{"formula": "CsBe₂ScAl₆V₂O₁₈", "sg": "R3̄m", "xc": "DFT-HSE06", "calculated direct band gap [eV]": 4.95}
{"formula": "copper aluminum oxide CuAl₅O₉", "sg": "P321", "xc": "DFT-HSE06", "calculated direct band gap [eV]": 2.95}